Simulation summary

crystal, symmetry, system, functional, change in net magnetic moment per vacancy [Bohr magnetons]
Cs2TiW2TeO12, "C2/m, no. 12", neutral O vacancy defect (VO), HSE06 hybrid DFT, 0.00
Pt2Ge, "P-3, no. 147", neutral Pt vacancy defect (VPt), r2SCAN meta-GGA, 0.00
Ag2HgGeSe2S2, "C2, no. 5", neutral Ag vacancy defect (VAg), r2SCAN+rVV10, 0.00
Rh2TiIn, "I4/mmm, no. 139", neutral Ti vacancy defect (VTi), r2SCAN meta-GGA, 0.00
TaMo2Ga2B4, "Pmma, no. 51", neutral Ga vacancy defect (VGa), r2SCAN meta-GGA, 0.00
MnAlSi, I4mm, neutral Al vacancy, r2SCAN meta-GGA, 3
KFeSi3O8, "P-1, no. 2", neutral O vacancy defect (VO), r2SCAN+U, 0.00
CsBeVO4, "F-43m, no. 216", neutral O vacancy defect (Va_O), r2SCAN meta-GGA, 0.00